Computed values

TiCr2Pd9 (space group P4/mmm) / DFT (PBEsol) / vt (polycrystal) 2.785 km s⁻¹ / Debye temperature from elastic wave velocities 382.4 K
CuAg (space group P21/m) / MACE-MPA-0 (machine-learned potential) (remark: doubtful; without LO-TO splitting) / highest-frequency Γ mode without LO–TO splitting 181 cm^-1
Y2Nb3FeGe4 (space group C222) / v2-sregTM / magnetic moment per atom 0.25 μB per atom
CeBiTe (space group P4/nmm) / r2SCAN meta-GGA / formation energy per atom -1.26 eV atom⁻¹
AgAlSiTe4 (space group I-4), +1.6% uniaxial strain along [001] / HSE06 hybrid DFT / average strain perpendicular to the loading direction -0.599 %
RuF2Cl2 (space group Cmmm), on the lattice of RuF2Br2 / r2SCAN+rVV10 / VRH shear modulus G 9.46 GPa / VRH Young's modulus 21.32 GPa / largest on-site spin moment 1.556 Bohr magnetons / Poisson's ratio (Voigt–Reuss–Hill average) 0.127
Cu5Ge (space group C2/m), -1.2% biaxial strain in the (100) plane / DFT (PBEsol) / volume 11.9 Å^3/atom
Pb4MgSe3Te2 (space group R-3m) / r2SCAN+rVV10 / formation energy per atom -0.71 eV atom⁻¹
GdAg2In (space group Pm-3m) / PET-OMat-S (machine-learned potential) / formation energy per atom -0.24 eV atom⁻¹
Ti5Pb3 (space group P63/mcm) / TPSS / electronic density of states near the Fermi level (within about 0.4 eV) 1.028 states/eV per atom
SrCuSeF (space group P4/nmm), -0.75% biaxial strain in the (001) plane / r2SCAN meta-GGA / optical absorption threshold at 10 per micron 3.061 eV / reflectance at 589 nm 20.26 % / real refractive index (589 nm) 2.634 / extinction coefficient κ (λ = 589 nm) 0.091 / real refractive index (193 nm) 2.695 / extinction coefficient κ (λ = 193 nm) 0.993
InOBr (indium oxybromide) (space group Pmmn), on the lattice of TlOBr / DSH / calculated band gap 4.19 eV
Mg5NiIn (space group P4/mmm), -0.75% biaxial strain in the (001) plane / N12 (remark: doubtful) / E_strained − E_unstrained 0.434 meV per atom
CsKReBr6 (space group F-43m) / r2SCAN meta-GGA (remark: not the ground state) / hole conductivity effective mass (directional harmonic mean) 2.060 mₑ / largest on-site spin moment 2.518 Bohr magnetons
In5GaAs6 (space group P3m1) / DFT (PBEsol) / calculated band gap 0.00 eV
PbSi4O9 (space group C2) / optB88-vdW / calculated direct band gap 3.479 eV